rhombohedral Ta₂LiNaO₆ [R3], 1:1 superlattice by WC (remark: doubtful: it includes the strain energy of another functional's geometry) → E_form -2.79 eV/atom
orthorhombic SnTi₃ [Pmmn] by MACE-MPA-0 (machine-learned potential) → E_form -0.30 eV/atom
AuRhO2 [R-3m] by optB88-vdW (remark: doubtful: it includes the strain energy of another functional's geometry) → E_form -0.72 eV/atom
cubic LaAlO3 [Pm-3m] by r2SCAN → E_form -3.68 eV/atom; vs experiment: LaAlO3 (perovskite, R-3c): formation enthalpy -1801.6 kJ/mol (298 K)
monoclinic Pb₂Si₅Ge₅ [Pm], 1:1 superlattice by r2SCAN+SOC (remark: doubtful: it includes the strain energy of another functional's geometry) → E_form 0.20 eV/atom
monoclinic BiTeSe [C2/m] by PBEsol → E_form -0.21 eV/atom
monoclinic SnTiS₄ [C2/m] by LDA (remark: doubtful: it includes the strain energy of another functional's geometry) → E_form -0.98 eV/atom
Zr6Al2BC [R-3m], 2 + 2 superlattice by r2SCAN → E_form -0.53 eV/atom